First-principles data

Calculations on cubic ordered Al0.75In0.25Se (Pm-3m) (-0.8% uniaxial strain along [110]) with r2SCAN meta-GGA (remark: without LO-TO splitting) yield a highest phonon wavenumber at q = 0 (without LO–TO splitting) of 183 cm^-1.
Calculations on monoclinic CdSnSiO5 (C2/c) with r2SCAN meta-GGA yield a formation energy of -2.17 eV/atom.
With DFT (PBEsol), we obtain for LiAlI4 (I-4) (-0.5% biaxial strain in the (100) plane) (remark: without LO-TO splitting) a highest phonon wavenumber at q = 0 (without LO–TO splitting) of 335 cm^-1.
With r2SCAN meta-GGA, we obtain for trigonal lithium gallium selenide (LiGaSe2) (P3m1) an electron effective mass of 0.14 mₑ.
With HSE06 hybrid DFT, we obtain for cubic Hf2RuRh (Fm-3m) a N(E) within ~0.2 eV of EF of 0.660 states/eV per atom and a ⟨vF⟩ of 4.862 10⁵ m/s.
With r²SCAN+SOC, we obtain for TiV2CN2 (P-3m1) a mean atomic volume of 9.0 Å3/atom.
With PET-OMAD-S (machine-learned potential), we obtain for rhombohedral SrPtCuZn (R3m) (remark: without LO-TO splitting) a highest phonon wavenumber at q = 0 (without LO–TO splitting) of 227 cm^-1.
With r2SCAN meta-GGA, we obtain for hexagonal SrMgGa4 (P6/mmm) a unit-cell edge length a of 4.514 Å, a c-axis length of 7.241 Å, a density of 5.079 g cm⁻³ and an average distance from each atom to its closest neighbor of 2.800 Å.
Calculations on tetragonal ordered AuBr0.5I0.5 (P-421m) with rVV10 yield an elastic constant C13 of 17.50 GPa, an elastic constant C33 of 28.13 GPa, an elastic constant C44 of 8.57 GPa and a Poisson's ratio (Voigt–Reuss–Hill average) of 0.346.
Calculations on Sr2Pd (Fm-3m) with MACE-MPA-0 (machine-learned potential) yield an arithmetic mean of the Voigt and Reuss shear moduli of 8.96 GPa, a Hill-averaged Young's modulus of 23.95 GPa, an elastic constant C11 of 63.09 GPa, an elastic constant C12 of 5.23 GPa, an elastic constant C44 of 2.93 GPa and a Poisson's ratio (Voigt–Reuss–Hill average) of 0.337.
Calculations on tetragonal Ta5Rh (P4/mmm) with PET-OMat-S (machine-learned potential) yield a min. optical phonon freq. at Γ (imag. as negative) of 65.91 cm^-1.
Calculations on hexagonal Ti2TaCu6 (P6/mmm) with r2SCAN meta-GGA yield a phonon contribution to the basal-plane electrical resistivity at 300 K of 26.05 μΩ·cm, a phonon-limited resistivity along the c axis at 300 K of 12.34 μΩ·cm, a λ of 0.345 and a conduction-electron mean free path at 300 K of 6.915 nm.
With DFT-LDA, we obtain for tetragonal KNa2BP2 (I4/mmm) a calculated bandgap of 1.62 eV.
With WC, we obtain for rhombohedral CuSiSbS (R3m) (remark: doubtful: it includes the strain energy of another functional's geometry) a formation energy of -0.15 eV/atom.
With r²SCAN-L, we obtain for monoclinic Ag3Mg2BiO6 (C2/m) (on the lattice of Na3Mg2BiO6) a N(E) within ~0.4 eV of EF of 0.215 states/eV per atom.
With DFT-LDA, we obtain for NaK2F3 (I4/mmm) (remark: doubtful) a hole effective mass (harmonic mean over directions) of 3.073 mₑ.
Calculations on tetragonal Hf3VCN2 (I4mm) with r2SCAN meta-GGA yield a calculated bandgap of 0.00 eV.
Calculations on monoclinic SrSnN2O8 (C2/m) with DFT (PBEsol) (remark: doubtful) yield a hole effective mass (harmonic mean over directions) of 2.311 mₑ.
With HSE06 hybrid DFT, we obtain for monoclinic CdCl3 (C2) a calculated bandgap of 4.21 eV.
Calculations on orthorhombic Ba2Sr2SSe3 (Pmmm) with r2SCAN meta-GGA (remark: doubtful) yield an electron effective mass of 0.42 mₑ.
Calculations on B19 MoPt with PET-MAD-S 1.6 (machine-learned potential) yield a min. optical phonon freq. at Γ (imag. as negative) of 91.20 cm^-1.
Calculations on Ti2RhCuAl2 (P-6m2) with TM yield a N(E) within ~0.2 eV of EF of 0.837 states/eV per atom.
Calculations on rhombohedral SrTl2Sb2 (R-3m) with DFT-LDA yield a calculated bandgap of 0.00 eV.
With SevenNet-0 (machine-learned potential), we obtain for tetragonal HfRu2Si2 (I4/mmm) a min. optical phonon freq. at Γ (imag. as negative) of 25.42 cm^-1.